LiZn$_6$IO$_4$F$_{12}$ (Pmmm) by r2SCAN+rVV10 -> net magnetic moment μ 0.00 μB per atom
Mg$_3$SbN (Pm$\bar{3}$m) by r2SCAN+rVV10 -> net magnetic moment μ 0.00 μB per atom
Mg$_5$PdCd$_4$Si$_{10}$P$_{20}$ (I$\bar{4}$) by DFT-r2SCAN -> net magnetic moment μ 0.00 μB per atom
CsSrRu4Ge2As2 (P4/mmm) by DFT-r2SCAN -> net magnetic moment μ 0.00 μB per atom
orthorhombic Ru$_2$Si$_3$ by DFT-r2SCAN -> net magnetic moment μ 0.00 μB per atom
Ag2InAlO4 (P-3m1) by DFT-HSE06 -> net magnetic moment μ 0.00 μB per atom
RbHf$_3$TiN$_5$ (R$\bar{3}$m) by DFT-r2SCAN -> net magnetic moment μ 0.00 μB per atom
Ca4As2O (I-42d) by r2SCAN+rVV10 -> net magnetic moment μ 0.00 μB per atom
La$_{11}$Ni$_8$Sb$_{11}$ (C2) by r2SCAN+rVV10 -> net magnetic moment μ 0.00 μB per atom
K$_4$CuCl$_5$ (C2/m) by DFT-r2SCAN -> net magnetic moment μ 0.00 μB per atom
CsTe$_4$ (I4/mmm) by DFT-r2SCAN -> net magnetic moment μ 0.00 μB per atom
Cu$_2$ZnSiO$_4$ (Pc) by r2SCANh -> net magnetic moment μ 0.00 μB per atom
GeS2 (R-3m) by r2SCAN+rVV10 -> net magnetic moment μ 0.00 μB per atom
BeSiP$_2$ (Pna2$_1$) by DFT-r2SCAN -> net magnetic moment μ 0.00 μB per atom
Lu$_2$HfS$_5$ (C2/m) by r2SCAN+D4 -> net magnetic moment μ 0.00 μB per atom
ZnGa$_3$TiN$_5$ (P1) by r2SCANh -> net magnetic moment μ 0.00 μB per atom
V$_2$SiO$_5$ (P$\bar{1}$) by r2SCAN+U -> net magnetic moment μ 0.00 μB per atom
TaPd$_2$ (Immm) by DFT-r2SCAN -> net magnetic moment μ 0.00 μB per atom
AlTi$_{36}$N$_{40}$ (P$\bar{4}$) by DFT-r2SCAN -> net magnetic moment μ 0.00 μB per atom
Sr$_3$BrCl$_5$ (C2/m) by r2SCAN+rVV10 -> net magnetic moment μ 0.00 μB per atom
AuNNi3 (Pm-3m) by DFT-PBEsol (remark: the magnetic order is undecided) -> net magnetic moment μ 0.11 μB per atom
LiTeOF$_5$ (P1) by DFT-r2SCAN -> net magnetic moment μ 0.00 μB per atom
Ba$_3$CaAl$_8$ (Pmma) by DFT-r2SCAN -> net magnetic moment μ 0.00 μB per atom
Sr$_3$IrAsH$_5$ (P$\bar{6}$) by DFT-r2SCAN -> net magnetic moment μ 0.00 μB per atom
BeCoRhO$_4$ (Pnma) by r2SCAN+U -> net magnetic moment μ 0.29 μB per atom
Mg$_2$MnN$_2$ (Immm) by r2SCAN+rVV10 -> net magnetic moment μ 0.00 μB per atom
In2(CN2)3 (Im-3) by DFT-r2SCAN -> net magnetic moment μ 0.00 μB per atom
CoPd2 (I4/mmm) by DFT-r2SCAN -> net magnetic moment μ 0.91 μB per atom
BaLaCuZnSi$_2$ (P3m1) by DFT-r2SCAN -> net magnetic moment μ 0.00 μB per atom
Ga$_4$RhN$_5$ (P$\bar{4}$m2) by DFT-r2SCAN -> net magnetic moment μ 0.00 μB per atom
Mg$_2$Ta$_2$Mo$_3$N$_8$ (Cmc2$_1$) by DFT-PBEsol -> net magnetic moment μ 0.00 μB per atom
Mg$_5$Ag$_9$ (Cm) by DFT-r2SCAN -> net magnetic moment μ 0.00 μB per atom